First-principles data

[scalar-relativistic LDA] an isolated pair of neutral Ne and Mg atoms, lowest electronic state found, classical scattering by the repulsive part of the potential, by centre-of-mass energy (remark: not checked against measurements): momentum-transfer cross section (at 100 eV) = 2.24 Å², momentum-transfer cross section (at 300 eV) = 1.14 Å², momentum-transfer cross section (at 1000 eV) = 0.462 Å², momentum-transfer cross section (at 3000 eV) = 0.184 Å²
[harmonic transition-state theory on rev-vdW-DF2] *N(CH3)2 → *CH3NCH2 + *H over Mo(321) (remark: this method missed its lab check on barriers): log10 of the forward rate constant in s⁻¹ (200 °C) = 8.8, log10 of the forward rate constant in s⁻¹ (300 °C) = 9.5, log10 of the forward rate constant in s⁻¹ (400 °C) = 10.0, log10 of the backward rate constant in s⁻¹ (300 °C, per site at unit coverages) = 5.5
[ωB97X-D3(BJ)] gaseous InMe2(NCO), name: (isocyanato)dimethylindium: Hirshfeld charge on the In atom = 0.72 e, Hirshfeld charge on each methyl ligand = -0.15 e, Hirshfeld charge on the isocyanato ligand = -0.43 e
[HSE06 ΔSCF on r2SCAN+rVV10 geometries] am-SiO2 with a surface OH concentration of 4.1 per nm², O atom (in C4H11O3Si; bonded to C and Si; accepting an H bond from O) of the adsorbed product of the step O-Si(OEt)3* + H2O → O-Si(OH)(OEt)2* + EtOH (earlier: Si(OEt)4 binds at O-H and loses OEt as EtOH), coverage = 0.69/nm2 (remark: its lab check passed, but had no case like this; one small patch, and a learned potential made the glass; the surface is metastable, as it has a lower form; the product may have lower forms): core-level O 1s binding energy (from the vacuum level of the adsorbate-free surface, calibrated to one measured line) = 538.07 eV, core-level O 1s binding-energy shift (relative to the substrate's own line) = -0.10 eV
[r2SCAN] polar orthorhombic (Pca21) ZrO2 with Lu on 6.25% of the cation sites and compensating vacancies on 1.56% of the O sites, (111) film at +2% biaxial strain, one quasi-random Zr30Lu2O63 cell, single domain, axis 1 the long one and 3 along the polarization as counted from fluorite (remark: not checked against measurements): piezoelectric constant e33 = -1.27 C/m², piezoelectric constant e31 = -2.61 C/m², piezoelectric constant e32 = -2.12 C/m², piezoelectric constant e15 = -0.37 C/m², piezoelectric constant e24 = 0.78 C/m²
[ωB97M-V//ωB97X-D3(BJ)] Fe⁺ + H dissociation channel of isolated FeH⁺ (remark: not checked against measurements; unsure, as CCSD(T) disagrees; a ground state's spin is unsure): dissociation energy at 0 K = 2.51 eV
[transition-state theory on ωB97M-V//r2SCAN+rVV10] a-Si3N4 with 4.3 NH2/nm² and 4.3 NH/nm², reaction Si(OH)(OtBu)3 → C12H27O4Si* + H* (by O-H scission, opening one of the surface's Si-N bonds; Si(OH)(OtBu)3 = tris(tert-butoxy)(hydroxy)silane), 10 Pa gas pressure, 1.16 nm² cell (remark: r2SCAN+rVV10 missed its lab check on sticking probabilities; a lower path may exist; crowded by its periodic images; its edge-sharing tetrahedra may be unusually reactive; one patch of a glass that a learned potential made; the slab has a lower form): Arrhenius activation energy of the reaction from the adsorbed state (250 °C) = 0.90 eV, log10 of the rate constant of the reaction from the adsorbed state in s⁻¹ (250 °C) = 4.0, log10 of the reverse rate constant in s⁻¹ (250 °C) = 0.5, log10 of the forward rate per site in s⁻¹, ignoring the reverse reaction (250 °C) = 2.2
[r2SCAN+rVV10] amorphous HfO2 film surface with an areal OH density of 6.7/nm², reaction C6H11* + H2 → C6H12 + H* at a full inhibitor layer of 3-hexyne (bound by hexyne + H* → C6H11*; 2.5 per nm²), A = 1.19 nm² per cell (remark: one patch of a glass that a learned potential made): Bader charge of the reacting O atom at the transition state = -1.23 e, Bader charge of the reacting C atom at the transition state = 0.39 e
[harmonic transition-state theory on RPBE//rev-vdW-DF2] cyclo[CH(SiI3)CHCHCHCH]* → Cp* + SiI3* (* = adsorbed) on Si-terminated tetragonal MoSi2(112): log10 of the forward rate constant in s⁻¹ (200 °C) = 2.9, log10 of the forward rate constant in s⁻¹ (300 °C) = 4.9, log10 of the forward rate constant in s⁻¹ (400 °C) = 6.3, log10 of the reaction probability per collision from the gas (300 °C) = -10.7
[r2SCAN + Boltzmann transport with a constant mean free path] ScNi2In [Fm-3m], r2SCAN structure (remark: this method missed its lab check): ordinary weak-field Hall coefficient at 295 K (negative if electron-like) = 1.02 ×10⁻¹⁰ m³/C
[PBEsol] 1T-NiTe2 [P-3m1], r2SCAN structure (remark: without dispersion, so weakly bound layers or chains may lie too far apart): product ρλ of resistivity and mean free path (constant mean free path, along a) = 13.2 ×10⁻¹⁶ Ω m², product ρλ of resistivity and mean free path (constant mean free path, along c) = 14.4 ×10⁻¹⁶ Ω m², product ρλ of resistivity and mean free path (constant mean free path, from the conductivity's mean over directions) = 13.6 ×10⁻¹⁶ Ω m²
[r2SCAN] amorphous mixed oxide of indium, gallium and zinc in the atomic proportions 2:2:1, O atom (bonded to 1 In, 2 Ga and 1 Zn; 3.46 Å from the defect) at interstitial H (charge -1; as a hydroxyl; nearest metals Ga at 2.7 Å, Zn at 2.7 Å, In at 2.9 Å, In at 2.9 Å and In at 3.1 Å) (remark: such values missed their lab check; a learned potential made the glass; metals trap two of the electrons, and in HSE06 such forms are almost never as stable as charge +1): quadrupole coupling C_Q of ¹⁷O = 4.71 MHz, field-gradient asymmetry η = 0.82